Simulation summary

amorphous InGaZnO_x (In/Ga/Zn molar ratio 2/3/1), Ga atom (bonded to 4 O; 3.37 Å from the defect) at an O vacancy with one H 3.0 Å away (charge -1; as H on metal; the missing O was bonded to 2 Ga and 1 Zn; the metals nearest to the vacant site are Zn at 1.8 Å, In at 2.0 Å, In at 2.5 Å, Ga at 3.3 Å and Ga at 3.5 Å) by LAK on r²SCAN geometries (remark: such values missed their lab check; a learned potential made the glass; metals trap two of the electrons, and in HSE06 such forms are almost never as stable as charge +1; includes a lasting rearrangement of the glass) => ⁷¹Ga quadrupolar coupling constant C_Q 12.9 MHz
amorphous indium-gallium oxide (1:5 In:Ga), Ga atom (bonded to 4 O; to 5 O without the defect; 3.06 Å from the defect) at an O vacancy (charge +2; the missing O was bonded to 1 In and 2 Ga; nearest metals Ga at 2.1 Å, Ga at 2.3 Å, In at 2.4 Å, Ga at 3.1 Å and Ga at 3.2 Å) by r²SCAN (remark: such values missed their lab check; a learned potential made the glass; includes a lasting rearrangement of the glass) => ⁷¹Ga quadrupolar coupling constant C_Q 16.1 MHz, electric-field-gradient (EFG) asymmetry η 0.79